When the NV⁻ center in diamond with 0.55% ¹³C under (+0.5, +0.5, 0)% strain is calculated with r2SCAN hyperfine tensors in a cluster-correlation expansion, the Ramsey time T2* is 3.10 µs and the Hahn-echo time T2 is 1.79 ms.

We ran r2SCAN hyperfine tensors in a cluster-correlation expansion (single nuclei) on the singly positively charged ClV defect in cubic SiC with ¹³C and ²⁹Si abundances of 3.32% and 0.5%, respectively, at a strain of (0%, 0%, +1%) and found that its Ramsey time T2* is 0.959 µs.

When the NV defect (q = −1) in 3C-SiC with strain components of +1.2%, +1.2% and 0% and isotopic fractions of 3% carbon-13 and 0.58% silicon-29 is calculated with r2SCAN hyperfine tensors in a cluster-correlation expansion (single nuclei), the Ramsey time T2* is 1.02 µs.